crystal & symmetry & case & functional & remark & result \\
\hline
amorphous Ta$_2$O$_5$ with an areal OH density of 4.7 groups/nm² & - & reaction O-H* + TiCl4 → O-TiCl3* + HCl (first ligand exchange), 1.27 nm² simulation cell & HSE06-D3(BJ)//r2SCAN+rVV10 & not checked against measurements; one patch of a glass that a learned potential made & precursor-state adsorption energy before reaction (negative = bound) -1.39 eV; reaction energy from separated reactants to separated products -0.89 eV; energy change from the separated reactants to the separated products, at the energetically preferred site found -1.08 eV; ΔE$_{rxn}$ from the separated reactants to the adsorbed products, prior to desorption -1.36 eV; desorption energy of the gaseous product 0.48 eV \\
appearance of Cl⁺ from gaseous MgFCl under electron impact (co-products: MgF + 2 e⁻) & - & - & PBE0-D3(BJ)//ωB97X-D3(BJ) & not checked against measurements & 0 K thermochemical limit for the reaction 17.57 eV \\
Si-I & - & vacancy, charge +1, spin 1/2, about D2d symmetry, nucleus: Si with 4 Si at 2.35 to 2.37 Å, 5.96 Å from the atom with the most spin, mean of 8 alike & HSE & the ground state is unsure; may not be the lowest state of this charge; not fully relaxed; not the lowest state that a search found & integrated spin magnetization in the atom's Voronoi volume 0.007 electrons; integrated p spin density inside the atomic PAW sphere 0.003 electrons \\
dissociation of adsorbed SiHF into SiF* and H* on Si-terminated t-MoSi$_2$(112) (tetragonal) & - & - & rev-vdW-DF2 & the surface itself rearranges & TS Si···H distance (bond cleavage) 1.57 Å; imaginary frequency of the transition state (magnitude, rigid slab) 76 cm⁻¹; q$_{Bader}$(ads) at the TS -0.22 e; change in forward activation energy on including zero-point energy -0.04 eV \\
the reaction CH2CC* + O* → CHCC* + OH* on W(110) & - & - & rev-vdW-DF2 & not checked against measurements & reaction energy at infinite separation of the adsorbed species 0.99 eV \\
Mg in the Σ = 5 (310) symmetric tilt boundary of fcc Cu, tilt axis [001] & - & Cu-site substitution, solute areal density 2.47 nm⁻² & LAK + Landauer transport & the same calculation in r2SCAN missed its lab check on pure metals' clean boundaries; may not be converged & Δγ$_{GB}$ (specific resistance change from the clean GB) -0.005 fΩ m²; specific resistance 0.152 fΩ m²; 1 − T̄ (T̄ = mean electron transmission probability) 14.8 %; Landauer–Büttiker conductance per unit area 0.9720 ×10¹⁵ S/m² \\
Pd$_2$Al$_3$ & P$\bar{3}$m1, no. 164 & chemical (antisite) disorder, degree of long-range order η = 0.75, 1 for perfect order, 0 for a random alloy & LDA on PBEsol geometries & - & DOS at E$_F$ 0.28 states/(eV atom); excess energy per atom over the defect-free crystal 0.140 eV/atom \\
reaction Sr(O$_2$CH)$_2$(g) + e⁻ → Sr(O$_2$CH)⁺(g) + O$_2$CH⁻(g) + e⁻ & - & - & CCSD(T)//ωB97X-D3(BJ) & not checked against measurements & 0 K thermochemical limit for the reaction 7.32 eV \\
θ-Al$_2$O$_3$ & C2/m, no. 12 & oxygen-site nitrogen, lowest-energy structure taken separately for each charge & HSE & not checked against measurements & charge-state transition level (1+/0) referenced to the VBM 1.32 eV; pressure coefficient of the (+1/0) transition level relative to the valence band maximum -8 meV/GPa; pressure coefficient of the (+1/0) transition level relative to the conduction band, as depth below the CBM 54 meV/GPa \\
the first intermediate in the aqueous cleavage of the Zr-O bond of Zr(OH)3-OSi(OH)3 (a cluster model of a silicate of Zr) by H3PO4 & - & 3 further explicit waters, etchant at 1 mol/L, a path on which the metal first binds the new group; at this point: with the bond whole and a new group other than water on the metal & ωB97M-V/SMD//B3LYP-D4 & - & WBI of the Zr–O bond to the leaving group 0.87; q$_{IAO}$(central Zr) 1.76 e; IAO charge q(O) of the leaving atom -0.91 e \\
adsorbate-free m-HfO$_2$($\bar{1}$11) & - & reaction Hf* + SiF4(g) → [1 Si in Hf's place]* + HfF4(g) at a top Hf atom (originally bonded to 6 O), in-plane supercell area: 1.31 nm2 & rev-vdW-DF2//r2SCAN+rVV10 & not checked against measurements & ΔE$_{conv}$ 2.17 eV \\
gas-phase dissociation SeMe(CF3) → SeMe + CF3 & - & - & B2GP-PLYP-D3(BJ)//ωB97X-D3(BJ) & not checked against measurements & D_0 2.66 eV \\
amorphous InGaZnO$_4$ (a-InGaZnO$_4$) & - & In atom (bonded to 5 O; 3.79 Å from the defect) at an O vacancy holding one H (charge +1; as H on metal; the missing O was bonded to 1 In, 1 Ga and 1 Zn; nearest metals In at 1.9 Å, Ga at 2.3 Å, Zn at 2.4 Å, In at 2.8 Å and In at 3.4 Å) & r²SCAN & such values missed their lab check, which had only other elements; a learned potential made the glass & ¹¹⁵In nuclear quadrupole coupling constant (C_Q) -146 MHz; quadrupole asymmetry parameter η 0.83 \\
polar orthorhombic (Pca21) HfO$_2$ with La on 6.25% of the cation sites and Mo on 3.12% of the cation sites & - & unstressed, disorder represented by a single Hf$_{29}$La$_2$MoO$_{64}$ quasirandom cell & HSE & not checked against measurements & lattice parameter a 5.307 Å; unit-cell parameter b 5.079 Å; c-axis length 5.102 Å \\
gas-phase reaction Ca(dmap)2 → Ca(dmap) + dmap & - & dmap: 1-dimethylamino-2-propoxo & a collision-limit estimate on ωB97M(2)//PBE0-D3(BJ) & not checked against measurements & upper-limit estimate of log10(k$_∞$ / s⁻¹) at T = 200 °C -30.1; upper-limit estimate of log10(k$_∞$ / s⁻¹) at T = 300 °C -21.2; upper-limit estimate of log10(k$_∞$ / s⁻¹) at T = 400 °C -15.0 \\
isolated neutral Mg–Ni atom pair & - & lowest electronic state found, relative to the separated-atom limit & scalar-relativistic MP2 & not checked against measurements & pair potential V(r) at r = 1 Å 50.92 eV; pair potential V(r) at r = 1.1 Å 31.75 eV \\
N,N'-dimethylacetamidinate detachment step Al(CH$_3$CH(CH$_2$)CH$_3$)2(Me-amd)(ad) → Al(CH$_3$CH(CH$_2$)CH$_3$)2(ad) + Me-amd(ad) on the Al/Ir-terminated (110) facet of IrAl & - & Me-amd: N,N'-dimethylacetamidinate & RPBE//rev-vdW-DF2 & the saddle has no imaginary mode on a rigid slab; the top lies below the separated reactants or products & forward activation barrier from the adsorbed reactant -0.05 eV; transition-state level on the energy profile, with the gas-phase reactant as zero 0.03 eV \\
ion-pair production in the gas phase (e + SnClBr$_3$ → SnBr$_3$⁺ + Cl⁻ + e) & - & - & CCSD(T)//ωB97X-D3(BJ) & not checked against measurements & 0 K thermochemical limit for the reaction 8.20 eV \\
ZrO$_2$ with the monoclinic P21/c structure, Lu acceptors on 6.25% of the cation sublattice, O-site vacancies (1.56%) providing charge compensation & - & epitaxial constraint: polar phase (111), biaxial strain +2%, orientation of lowest energy for this phase, 1 SQS, Zr$_{30}$Lu$_2$O$_{63}$ & r2SCAN+rVV10 & not checked against measurements & ⟨ε^S⟩, static relative permittivity 20.8; out-of-plane static permittivity at fixed strain, long axis about 55° and twofold axis about 55° from the film normal, with the normal inside the obtuse monoclinic angle 21.2; ⟨ε$_∞$⟩ 4.95; lowest principal static dielectric constant at constant strain 18.0; intermediate principal static dielectric constant at constant strain 21.5; largest principal static ε$_r$ at constant strain 22.8 \\
V_O+H complex in a-InZnO with In:Zn = 5:1 & - & mean value over the sites & DD-PBE0 + transition-state theory with r2SCAN prefactors & a learned potential made the glass; not checked against measurements; only 10 of 21 sites gave a value; in r2SCAN it would probably ionise first at most sites & order of magnitude (log10) of the per-second rate of the lowest-barrier H hop among the metals at 100 °C, charge state +1 -7.8; order of magnitude (log10) of the per-second rate of the lowest-barrier H hop among the metals at 250 °C, charge state +1 -1.8; order of magnitude (log10) of the per-second rate of the lowest-barrier H hop among the metals at 400 °C, charge state +1 1.4 \\
isolated neutral P–Y atom pair & - & lowest unrestricted SCF solution located & scalar-relativistic r2SCAN & - & S² expectation value at an internuclear distance of 1.8 Å 0.10; S² expectation value at an internuclear distance of 2 Å 0.00; S² expectation value at an internuclear distance of 2.2 Å 0.00 \\
O vacancy with added N near the amorphous Al$_2$O$_3$/amorphous InGa$_3$Zn$_2$O$_8$ interface & - & distance from interface 2 into the amorphous InGa$_3$Zn$_2$O$_8$: 0.8 Å & r²SCAN & one site in one model; not checked against measurements & energy gain on capture of a free N atom (positive if bound) without change of the charge state 0 5.37 eV \\
adatom of silicon on the Si-terminated (111) facet of OsSi in the CsCl structure & - & unreconstructed, termination with the lowest surface energy & r2SCAN + transition-state theory with r2SCAN vibrations & this method missed its lab check on pure metals' adatoms; this ideal face wouldn't be stable in equilibrium; uses lower magnetic states in which it wasn't relaxed & log10 D$_{defect}$ (cm²/s) at 300 °C -7.3 \\
rutile SnO2 & P42/mnm & W on Sn's site, net spin 0 μB at charge +2 and 1 μB at charge +1 & HISS + one-dimensional multiphonon theory with HSE06 coupling & such values missed their lab check badly, and real capture can be far faster & direct nonradiative multiphonon electron capture cross section at T = 300 K, initial charge state +2 1.2e-14 cm² \\
aqueous cleavage of the B-O bond of [B(OH)F2-OSiH3]⁻ (a cluster model of borosilicate glass) by water & - & 3 further explicit waters, in pure water, dissociative path & ωB97M-V/SMD//B3LYP-D4 & this method missed its lab check; rough, as its top isn't a saddle & ΔE‡_elec(gas) contribution to ΔG‡ (25 °C) -10.4 kJ mol⁻¹; continuum solvation correction ΔΔG_solv to the free-energy barrier at 25 °C 78.7 kJ mol⁻¹; ΔZPE‡ at 25 °C -0.2 kJ mol⁻¹; thermal enthalpy contribution to the Gibbs free energy of activation at 25 °C 1.2 kJ mol⁻¹; contribution of the entropy of activation to ΔG‡ at 25 °C (−TΔS‡) 38.9 kJ mol⁻¹ \\
the reaction Ni(CH3CH(CH3)NC(CH2)NCH(CH3)CH3)(iPr-amd)* → Ni(iPr-amd)* + CH3CH(CH3)NC(CH2)NCH(CH3)CH3* on Ni/Si-terminated NiSi(111) & - & iPr-amd: N,N'-diisopropylacetamidinate & harmonic transition-state theory on optB88-vdW//rev-vdW-DF2 & the same calculation in rev-vdW-DF2 missed its lab check on barriers; the barrier may be far too high, as the path may not begin at the reactant's lowest pose & log10 of the forward rate constant in s⁻¹ at 200 °C 7.5; log10 of the forward rate constant in s⁻¹ at 300 °C 8.6; log10 of the forward rate constant in s⁻¹ at 400 °C 9.4; log10(k$_{rev}$/s⁻¹) at 300 °C, per site at unit coverages -4.2 \\
bare cobalt(0001) & - & reaction Ru(tmm)(CO)3 → C7H5O3Ru* + H* (by C-H scission; Ru(tmm)(CO)3 = tricarbonyl(trimethylenemethane)ruthenium) at a full inhibitor layer of 3-hexyne (bound by hexyne → C6H9* + ½ H2; 3.4 per nm²), less one molecule per cell,, 1.47 nm² periodic slab model & r2SCAN+rVV10 & an unconfirmed saddle; the reference layer relaxed to a lower form & Bader charge of the reacting Co atom at the transition state 0.06 e; Bader charge of the reacting C atom at the transition state -0.43 e; Bader charge of the reacting H atom at the transition state -0.09 e \\
monoclinic ZrO2 & P21/c & As on O's site, on the 4e site with 3 Zr + 1 O neighbours at a mean 2.21 Å & r²SCAN & - & d$_{min}$(As–Zr), q = -1 2.46 Å; displacement of As from the lattice site in charge state -1 0.99 Å \\
HfO$_2$:Al (Pca2₁, 12.5% cation-site substitution, 3.12% of O sites vacant for charge balance) & - & film orientation (111), 0% biaxial strain, Hf$_{28}$Al$_4$O$_{62}$ simulation cell, one quasi-random structure & r2SCAN+rVV10 & a more distorted form of the stress-free polar phase is lower & V/N$_{cation}$ 32.69 Å³; mean polar shift of the anions from ideal fluorite positions 0.203 Å; average biaxial film stress σ$_f$ (compressive negative) -0.9 GPa \\
Al$_7$BN$_8$ & Cm, no. 8 & interstitial arsenic atom, alloy with an ordered atomic arrangement & DD-RSH-CAM & a lower state may be missing; this method missed its lab check on levels & zero-phonon line for hole capture in charge state +1 3.12 eV; reorganisation energy λ for hole capture by a centre of charge +1 1.55 eV; ⟨ħω⟩ (h⁺ capture, initial q = +1) 51 meV; classical barrier ΔE$_b$ for non-radiative hole capture in the +1 charge state 0.40 eV; PL peak position for radiative hole capture by the +1 charge state 1.57 eV; full width at half maximum of the emission band at 300 K for hole capture at charge +1 0.76 eV \\
MgCp2 adsorbed on a free monolayer of MoS2 & - & adsorbed as the whole molecule, 0.72 per square nanometre & rev-vdW-DF2//r2SCAN+rVV10 & not checked against measurements & adsorption energy E$_{ads}$ (negative = exothermic) -0.50 eV \\
Si$_3$Ge (space group P-4m2) with substitutional P occupying 6.25% of the Ge sublattice (7.5×10²⁰ atoms/cm³) & - & atomically ordered alloy, neutral dopants on a regular lattice, r2SCAN cell of the dopant-free crystal, SOC off & LAK on r2SCAN geometries & the same calculation in HSE06 missed its lab check & calculated shift in bandgap energy from the undoped to the doped crystal (host-like band edges) -0.011 eV \\